In2Ga2N3As (Cm) / PBEsol (remark: without LO-TO splitting) / highest optical phonon frequency at Γ: 542 cm-1
hexagonal Sc₃NiAl₅ (P6̄2m) / PBEsol (remark: without LO-TO splitting) / highest optical phonon frequency at Γ: 371 cm-1
hexagonal Ti₄GaSn (P6̄m2) / PET-OMAD-S (machine-learned potential) (remark: without LO-TO splitting) / highest optical phonon frequency at Γ: 305 cm-1
Sr2SbSnP (P21/m) / PBEsol (remark: without LO-TO splitting) / highest optical phonon frequency at Γ: 288 cm-1